Calculated properties

HCOOH(a) → COOH(a) + H(a) on Ru(101̄5) precovered with 1.2 2,4-dimethylpentadienyl/nm² (1.69 nm² cell, dmpd: 2,4-dimethylpentadienyl) was studied in r²SCAN+rVV10//rev-vdW-DF2 (remark: the same calculation in rev-vdW-DF2 missed its lab check on clean surfaces' barriers; any barrier to entering the layer is left out), where its apparent activation energy relative to the gas-phase reactant equals -1.02 eV.